Computed values

isolated Rh adatom on H-covered Si(111) (H bound 1:1 to the top-layer Si atoms) by r²SCAN+rVV10 => shortest interatomic distance to H at the top of the lowest hopping barrier 1.80 angstrom, transition-state height above the clean surface's topmost atom, for the lowest-barrier hop -0.43 angstrom, adatom spin moment magnitude (Hirshfeld) at the lowest-barrier hopping saddle point 0.62 μ_B